Within DFT-r2SCAN, Ga2GeTe (space group No. 122) is found to have a crystal density of 5.31 g cm⁻³, a decomposition energy (negative if stable) of -21 meV/atom and an E_coh per atom of 3.20 eV/atom.

Within DFT-r2SCAN, Sr15CaNb8O24N8 (space group No. 8) is found to have a crystal density of 5.22 g cm⁻³, a decomposition energy (negative if stable) of 8 meV/atom and an E_coh per atom of 6.02 eV/atom.

NaNbO2 (space group No. 194) was studied in DFT-r2SCAN, where its crystal density equals 5.64 g cm⁻³, its decomposition energy (negative if stable) equals -88 meV/atom and its E_coh per atom equals 5.76 eV/atom.

Pd6PbTe2 (space group No. 107) was studied in DFT-r2SCAN, where its crystal density equals 10.47 g cm⁻³, its decomposition energy (negative if stable) equals 23 meV/atom, its E_coh per atom equals 3.89 eV/atom and its D(EF) equals 0.40 per eV per atom.

Within DFT-r2SCAN, Gd2RuGa4Sn2 (space group No. 139) is found to have a crystal density of 7.96 g cm⁻³, a decomposition energy (negative if stable) of 22 meV/atom, an E_coh per atom of 4.16 eV/atom and a D(EF) of 0.32 per eV per atom.

Within rev-vdW-DF2, ZrGeTe4 (space group No. 36) is found to have a crystal density of 6.31 g cm⁻³ and a decomposition energy (negative if stable) of -5 meV/atom.

LaPd2Pt3 (space group No. 191) was studied in revTPSS, where its crystal density equals 14.30 g cm⁻³ and its D(EF) equals 0.73 per eV per atom.

Within r²SCAN+U, O3-Na3Ni2SbO6 is found to have a crystal density of 5.17 g cm⁻³ and a decomposition energy (negative if stable) of -49 meV/atom.

Within DFT-r2SCAN, La3NiIr2 (space group Cmcm) is found to have a crystal density of 10.02 g cm⁻³, a decomposition energy (negative if stable) of 23 meV/atom, an E_coh per atom of 5.74 eV/atom and a D(EF) of 0.50 per eV per atom.

Within r²SCAN+rVV10, Lu2SI2 (space group No. 164) is found to have a crystal density of 7.62 g cm⁻³, a decomposition energy (negative if stable) of -23 meV/atom, an E_coh per atom of 4.72 eV/atom and a D(EF) of 0.22 per eV per atom.

Within DFT-r2SCAN, Y2Co3Al9 (space group No. 63) is found to have a crystal density of 4.57 g cm⁻³, a decomposition energy (negative if stable) of -5 meV/atom, an E_coh per atom of 4.44 eV/atom and a D(EF) of 0.41 per eV per atom.

Cd3GaO4 (space group No. 31) was studied in DFT-HSE06, where its crystal density equals 6.44 g cm⁻³ and its decomposition energy (negative if stable) equals 37 meV/atom.

Within DFT-r2SCAN, NaTi2Cl6 (space group No. 162) is found to have a crystal density of 2.59 g cm⁻³, a decomposition energy (negative if stable) of -30 meV/atom and an E_coh per atom of 3.96 eV/atom.

Within r²SCAN+rVV10, BaPt2P3 (space group No. 14) is found to have a crystal density of 7.67 g cm⁻³, a decomposition energy (negative if stable) of 12 meV/atom and an E_coh per atom of 5.20 eV/atom.

Within DFT-r2SCAN, Ti4In3 (space group No. 139) is found to have a crystal density of 6.64 g cm⁻³, a decomposition energy (negative if stable) of 7 meV/atom, an E_coh per atom of 3.94 eV/atom and a D(EF) of 0.42 per eV per atom.

Within DFT-r2SCAN, Ag2Ga2SeS3 (space group C2) is found to have a crystal density of 4.94 g cm⁻³, a decomposition energy (negative if stable) of 3 meV/atom and an E_coh per atom of 3.45 eV/atom.